Simulation summary

When CCHCHC* → CHCHC* + C* on Ru(10-11) is calculated with RPBE//rev-vdW-DF2 (remark: not checked against measurements), the reaction energy at infinite separation of the adsorbed species is -0.12 eV.
When *CHCHCHCC + *O → *CCHCHCC + *OH on Mo(111) is calculated with optB88-vdW//rev-vdW-DF2 (remark: not checked against measurements), the reaction energy at infinite separation of the adsorbed species is 0.63 eV.